## CuMo2O7 (space group P2/c)
r²SCAN+U results
average Bader charge of Cu: 1.37 e
average Bader charge of Mo: 2.81 e
average Bader charge of O: -1.00 e

## Cu6 Ni2 Pd1 (space group P-6m2)
DFT-r2SCAN results
interband imaginary permittivity ε″ at 0.5 eV: 82
interband imaginary permittivity ε″ at 0.75 eV: 39
interband imaginary permittivity ε″ at 1 eV: 30
interband imaginary permittivity ε″ at 1.25 eV: 25
interband imaginary permittivity ε″ at 1.5 eV: 22
interband imaginary permittivity ε″ at 2 eV: 15

## Ag3 Au1 O2 (space group R-3m)
DFT-r2SCAN results
mass density: 8.61 g/cm3

## U4Pd11Ga20 (space group C2/m)
DFT-r2SCAN results
V/N: 17.1 Å³/atom

## Bi1 Mg1 Sb1 Sr2 (space group Cmc2_1)
r²SCAN+rVV10 results
bulk modulus B: 34 GPa

## In2 S3 (space group C2/m)
r²SCAN+rVV10 shifted to the HSE06 gap results
long-wavelength index of refraction: 2.50
clamped-ion dielectric permittivity ε(∞): 6.23
index of refraction at 589 nm: 2.73
long-wavelength birefringence: 0.223
refractive-index anisotropy at 589 nm: 0.364
threshold energy for direct absorption of 1 per micrometer: 1.83 eV
experiment: In2 S3 (I41/amd): electronic permittivity = 6.5; In2 S3 (γ, P-3m1): refractive index = 2.84 (300 K, Sb-doped)

## Ag7 O25 Sb9 (space group R3m)
DFT-r2SCAN results
E_f: -1.16 eV/atom

## F8 H2 Ir1 K2 (space group P2_1/c)
DFT-r2SCAN results
E_f: -2.21 eV/atom

## Co1 Ga1 Ni1 Sc1 (space group F-43m)
DFT-r2SCAN results
plasma energy: 3.94 eV
rms electron group velocity at EF: 4.80 ×10⁵ m/s
ρ·λ: 15.7 ×10⁻¹⁶ Ω m²

## B2 Fe1 Hf2 (space group Cmmm)
DFT-r2SCAN results
magnitude of the spin contribution to the iron magnetic moment in the presence of SOC: 1.57 Bohr magnetons

## Cl3 Cs4 I1 (space group Cmmm)
r²SCAN+rVV10 results
E_f: -2.15 eV/atom

## O3 Pt1 Se1 (space group C2/m)
r²SCAN+rVV10 results
V/N: 14.6 Å³/atom

## C10H14N2NiO6 (space group P2_1)
r²SCAN+rVV10 results
electron effective mass along [100]: 2.7 m_e

## F4 Mo1 (space group Fmmm)
r²SCAN+U+rVV10 results
net magnetic moment μ: 0.00 μB per atom

## Cu2SiTe2Se (space group Cmc21)
r²SCAN shifted to the HSE06 gap results
long-wavelength index of refraction: 3.32
clamped-ion dielectric permittivity ε(∞): 11.0
index of refraction at 589 nm: 3.38
long-wavelength birefringence: 0.281
refractive-index anisotropy at 589 nm: 0.432
threshold energy for direct absorption of 1 per micrometer: 1.29 eV

## Mg1 Y2 Zn1 (space group P4/mmm)
DFT-r2SCAN results
spectral reflectance R(λ) at 450 nm: 49 %
spectral reflectance R(λ) at 550 nm: 56 %
spectral reflectance R(λ) at 633 nm: 54 %
spectral reflectance R(λ) at 650 nm: 54 %